{"compound": "Ba2Sr3LaCa6", "space_group": "No. 107", "method": "DFT-r2SCAN", "remark": "doubtful: the cell and its end members may not have kept one structure", "mixing energy relative to BaSr2Ca3 and BaLa2Ca3 in the P4/mmm structure [meV atom⁻¹]": 12.28}